Simulation summary

Q: What does r²SCAN give for Ca2GaAlO5 (Ima2)?
A: The rms displacement of Al along the a axis at 298 K is 0.095 Å, the root mean square displacement (RMSD) of Al along the crystallographic b axis at 298 K is 0.057 Å, the u_rms of Al along c at 298 K is 0.057 Å, the rms displacement of O along the a axis at 298 K is 0.076 Å, the root mean square displacement (RMSD) of O along the crystallographic b axis at 298 K is 0.077 Å and the u_rms of O along c at 298 K is 0.083 Å.